Calculated properties

Task: estimate the rev-vdW-DF2 result for CoMoS2Se2 [Cm].
Answer: volume 18 A^3/atom